{"compound": "Al3PAs2", "space_group": "Cmc2_1", "method": "r²SCAN", "enthalpy of formation [eV/atom]": -0.66}
{"compound": "PbSn4Se5", "space_group": "I4/mmm", "method": "PET-OMat-S (machine-learned potential)", "enthalpy of formation [eV/atom]": -0.46}
{"compound": "2H-gallium antimonide", "lab value": "GaSb (F-43m): formation enthalpy = -41.8 kJ/mol (298 K)", "method": "r²SCAN", "remark": "doubtful: it includes the strain energy of another functional's geometry", "enthalpy of formation [eV/atom]": -0.22}
{"compound": "ordered NbSe0.25Te1.75", "space_group": "Pm", "method": "optB88-vdW", "remark": "doubtful: it includes the strain energy of another functional's geometry", "enthalpy of formation [eV/atom]": -0.53}
{"compound": "PdCu2", "space_group": "P-3m1", "method": "GGA-PBEsol", "enthalpy of formation [eV/atom]": -0.05}
{"compound": "IrPt2Ni2Si4", "space_group": "P3m1", "method": "MACE-MPA-0 (machine-learned potential)", "enthalpy of formation [eV/atom]": -0.33}
{"compound": "strontium zirconium oxide", "space_group": "Imma", "lab value": "SrZrO3 (Pnma): formation enthalpy = -1767.3 kJ/mol (298 K)", "method": "MACE-MPA-0 (machine-learned potential)", "enthalpy of formation [eV/atom]": -3.40}
{"compound": "Ti2Pt2GeSi", "space_group": "P-4m2", "method": "r²SCAN", "enthalpy of formation [eV/atom]": -1.02}
{"compound": "Sr2MgB2O6", "space_group": "C2/m", "method": "SevenNet-l3i5 (machine-learned potential)", "enthalpy of formation [eV/atom]": -2.81}
{"compound": "Zn3AlGaO6", "space_group": "R3m", "method": "SevenNet-l3i5+D3(BJ) (machine-learned potential)", "enthalpy of formation [eV/atom]": -1.90}
{"compound": "alpha-copper indium diselenide", "lab value": "formation enthalpy = -200 kJ/mol, or -0.52 eV/atom", "method": "MACE-MPA-0 (machine-learned potential)", "enthalpy of formation [eV/atom]": -0.45}
{"compound": "ZnSiN2", "space_group": "P3m1", "method": "optB88-vdW", "enthalpy of formation [eV/atom]": -0.59}
{"compound": "Pb2CGe", "space_group": "R3m", "method": "WC", "remark": "doubtful: it includes the strain energy of another functional's geometry", "enthalpy of formation [eV/atom]": 1.04}
{"compound": "ordered ZnIn0.5Al1.5O4", "space_group": "R-3m", "method": "GGA-PBEsol", "enthalpy of formation [eV/atom]": -2.38}
{"compound": "Sn2SbAuTe5", "space_group": "P3m1", "method": "PET-OMAD-S (machine-learned potential)", "enthalpy of formation [eV/atom]": -0.16}
{"compound": "ordered Si0.5Ge0.5", "space_group": "Pmm2", "method": "optB88-vdW", "enthalpy of formation [eV/atom]": 0.03}
{"compound": "Sr2NbTiO6", "space_group": "P4/mmm", "method": "LDA", "remark": "doubtful: it includes the strain energy of another functional's geometry", "enthalpy of formation [eV/atom]": -3.40}
{"compound": "PdSe2", "space_group": "Pa-3", "method": "rev-vdW-DF2", "enthalpy of formation [eV/atom]": -0.27}
{"compound": "Zn7S4Se3", "space_group": "R3m", "method": "GGA-PBE", "enthalpy of formation [eV/atom]": -0.78}
{"compound": "ordered GaP0.6As0.4", "space_group": "R3m", "method": "PET-OMat-S (machine-learned potential)", "enthalpy of formation [eV/atom]": -0.38}
{"compound": "Sc2NiSe4", "space_group": "Fd-3m", "method": "GGA-PBE", "remark": "not the ground state", "enthalpy of formation [eV/atom]": -1.16}
{"compound": "NbWC2", "space_group": "Pmm2", "method": "MACE-MPA-0 (machine-learned potential)", "enthalpy of formation [eV/atom]": -0.17}
{"compound": "Ti3W3Al2C4", "space_group": "P-3m1", "method": "r2SCAN+SOC", "remark": "doubtful: it includes the strain energy of another functional's geometry", "enthalpy of formation [eV/atom]": -0.55}
{"compound": "Pt4GeSi3", "space_group": "R3m", "method": "r²SCAN", "enthalpy of formation [eV/atom]": -0.48}
{"compound": "LaLuAl2O6", "space_group": "Pmma", "system": "Pmma order with 33% unlike pairs", "method": "GGA-PBE", "enthalpy of formation [eV/atom]": -3.29}
{"compound": "Cr6GaPb", "space_group": "Pm-3", "method": "GGA-PBEsol", "enthalpy of formation [eV/atom]": 0.27}
{"compound": "ordered Mg0.25Cd0.25Zn0.5Te", "space_group": "Pm", "method": "PBE+SOC", "enthalpy of formation [eV/atom]": -0.47}
{"compound": "CoCuAl2", "space_group": "Pmc2_1", "method": "PET-OMat-S (machine-learned potential)", "enthalpy of formation [eV/atom]": -0.32}
{"compound": "fluorite-type germanium oxide", "lab value": "GeO2 (phase not stated): formation enthalpy = -580 kJ/mol (298 K)", "method": "LDA", "remark": "doubtful: it includes the strain energy of another functional's geometry", "enthalpy of formation [eV/atom]": -1.37}
{"compound": "CuAuBr2", "space_group": "R-3m", "method": "SCAN", "remark": "doubtful: it includes the strain energy of another functional's geometry", "enthalpy of formation [eV/atom]": -0.03}
{"compound": "titanium(II) sulfide", "space_group": "P-6m2", "lab value": "TiS (hexagonal, P63/mmc): formation enthalpy = -269 kJ/mol (298 K)", "method": "r²SCAN", "remark": "doubtful: it includes the strain energy of another functional's geometry", "enthalpy of formation [eV/atom]": -1.64}
{"compound": "PbLiOF", "space_group": "P4/nmm", "method": "GGA-PBE", "enthalpy of formation [eV/atom]": -1.68}